First-principles data

Bi replacing P in cubic ordered InAs$_{0.25}$P$_{0.75}$ (P-43m, #215) (ordered phase of the alloy) was studied in HSE06, where its minimum Bi–In interatomic distance in charge state 0 equals 2.78 Å and its Bi dopant offset from the lattice site at q = 0 equals 0.01 Å.